First-principles data

OH-terminated amorphous SiO2 (4.1 OH nm⁻²), reaction O-H* + Hf(NMe2)4 → O-Hf(NMe2)3* + HNMe2 (Hf(NMe2)4 = tetrakis(dimethylamido)hafnium) at a full inhibitor layer of butyl(dimethylamino)dimethylsilane (bound by SiMe2(nBu)(NMe2) + H* → SiC6H15* + C2H7N; 2.1 per nm²), less one molecule per cell,, slab cell with a surface area of 1.45 nm² / r2SCAN+rVV10 (remark: not checked against measurements; one patch of a glass that a learned potential made; the slab has a lower form) / reaction energy to the adsorbed products, relative to the separated reactants: -2.12 eV / net reaction energy with reactants and products at infinite separation: -1.60 eV
ZnInGaO4 [R3m], Cr on Ga's site, ordered model, charge +1, 2 unpaired electrons, no free-carrier scattering, 1e20 defects/cm³, averaged over directions / PBEsol (partly with r2SCAN force constants) + T-matrix and Boltzmann transport (remark: the same calculation in r2SCAN missed its lab check on dopants that give free carriers; the defect's scattering is probably a little low; leaves out scattering by the defect's spin or reorientation; the real, disordered material conducts heat much less well; probably a little high, from the phonon mesh) / relative decrease in lattice thermal conductivity κL at 300 K: 3.8 % / added lattice thermal resistivity Δ(1/κL) at 300 K: 1.7 m K/kW